Computed values

LC-ωPBE-D3(BJ)/SMD//B3LYP-D4 run on reaction in which aqueous F⁻ cleaves the Si-H bond of SiHF₂-H, 1 M etchant, 3 more waters treated explicitly, associative channel (remark: this method missed its lab check) finished: Gibbs free energy of activation ΔG‡ at 25 °C for the greatest climb from the reactants or any previously reached minimum = 90.5 kJ mol⁻¹, base-10 logarithm of the per-bond Eyring rate in s⁻¹ at 25 °C and an etchant concentration of 1 mol L⁻¹ = -3.1
r2SCAN+rVV10 run on InGaZnO₄ (amorphous, surface OH: 6.9 nm⁻²), band of the bend of OH bonded to Ga and In (the highest in wavenumber of 3 such; one mode per cell), 1.2 nm² supercell (remark: such values missed their lab check in r2SCAN+rVV10; one small patch, and a learned potential made the glass) finished: ω_harm = 1053 cm-1, harmonic vibrational frequency upon H-to-D isotopic substitution = 779 cm-1
harmonic transition-state theory on RPBE//rev-vdW-DF2 run on the reaction CHOH* → HCO* + H* on Si-terminated Mo3Si(110) finished: decadic logarithm of the forward rate coefficient in s⁻¹ at 200 °C = 7.8, decadic logarithm of the forward rate coefficient in s⁻¹ at 300 °C = 8.8, decadic logarithm of the forward rate coefficient in s⁻¹ at 400 °C = 9.5, log10 of the reverse rate coefficient in s⁻¹ per surface site at 300 °C, for unit coverages of the reacting species = 7.8
ωB97M-V without VV10//ωB97X-D3(BJ) run on gaseous TiF4(NCMe), name: (acetonitrile)tetrafluorotitanium finished: μ_tot = 8.13 D